Simulation summary

In<sub>3</sub>Al<sub>3</sub>SbP<sub>2</sub>As<sub>3</sub> (space group P31m) / PET-OMat-S+D3(BJ) (machine-learned potential) / isotropic shear modulus μ (Hill approximation) 30.59 GPa / Young's modulus E in the Hill approximation 79.03 GPa / frequency of the highest optical mode at Γ in the computed cell 398.7 cm^-1 / excess enthalpy over a mechanical mixture of P3m1 InAlPAs and P3m1 InAlSbAs -11.48 meV/atom / VRH Poisson's ratio 0.292 / estimated Vickers hardness (empirical correlation) 4.619 GPa
wurtzite aluminum nitride, (10-10) slab, 10.8 Å thin film / DFT (LDA) (remark: doubtful: it includes the strain energy of another functional's geometry) / specific surface energy 2.61 J/m²
ordered CdSe<sub>0.75</sub>Te<sub>0.25</sub> (space group Amm2) / DFT-PBE / formation energy -0.57 eV atom⁻¹
Hf<sub>3</sub>SSe<sub>5</sub> (space group P3m1), neutral S-on-Se antisite defect (site 3 of 5), supercell size: 36 atoms, reference: pure elements / PET-OMat-S+D3(BJ) (machine-learned potential) / formation energy E<sub>f</sub> -0.54 eV
zinc-blende Si<sub>0.5</sub>Ge<sub>0.5</sub> (space group F-43m), Sn atom occupying a Ge lattice site, 1/16 substitution / DFT-PBE / a-axis lattice constant 5.640 Å / average nearest-neighbor distance at the 4-coordinate dopant site 2.570 Å / change in average atomic volume 1.516 %
ordered Zr<sub>0.5</sub>Ti<sub>0.5</sub>Si<sub>2</sub> (space group Amm2), (010) slab, 5.4 Å thin film / optB88-vdW (remark: doubtful: it includes the strain energy of another functional's geometry) / specific surface energy 2.09 J/m²
GeSb<sub>2</sub>Se<sub>2</sub>Te<sub>2</sub> (space group R3m), sheet, 1L / DFT-PBE (remark: doubtful) / electron affinity (EA) 4.03 eV
In<sub>2</sub>Al<sub>3</sub>AsSb<sub>4</sub> (space group R3m) / MACE-MPA-0 (machine-learned potential) / single-crystal elastic constant C44 18.14 GPa
rutile hafnia, N atom occupying an O lattice site, doped with 25% nitrogen / DFT-PBEsol / total spin moment m<sub>s</sub> of the cell 1 μB
ordered Ge<sub>0.4</sub>Si<sub>0.6</sub> (space group Cm), neutral Ge vacancy (next to 4 Ge), 30-atom cell, Si-rich growth conditions / PET-OMat-S (machine-learned potential) / formation energy E<sub>f</sub> 2.66 eV
Ga<sub>2</sub>AlAsSb<sub>2</sub> (space group P3m1) / DFT-PBE / frequency of the lowest Γ-point optical mode (negative values denote imaginary frequencies) 42.69 cm^-1
Al<sub>3</sub>InBP<sub>5</sub> (space group Cm) / GFN1-xTB (tight binding) / mean atomic volume 20.3 Å3/atom
ordered Sc<sub>0.5</sub>In<sub>0.5</sub>N (space group P3m1), (11-20) slab, 7.1 Å thin film / B3LYP+D3(BJ)-ATM / theoretical band gap 2.62 eV
Sc<sub>3</sub>B<sub>5</sub>As<sub>8</sub> (space group Pm) / DFT-r2SCAN (remark: doubtful: it includes the strain energy of another functional's geometry) / formation energy -0.27 eV atom⁻¹
Zr<sub>5</sub>CN<sub>4</sub> (space group R-3m), Hf atom occupying a Zr lattice site (site 3 of 3), doped with 5% hafnium / DFT-PBEsol / a-axis lattice constant 3.237 Å / unit cell dimension c 39.61 Å / average nearest-neighbor distance at the 6-coordinate dopant site 2.282 Å / change in average atomic volume -0.212 %
WMoGe<sub>2</sub>Si<sub>2</sub> (space group Amm2) / DFT-PBEsol (remark: doubtful: it includes the strain energy of another functional's geometry) / formation energy -0.30 eV atom⁻¹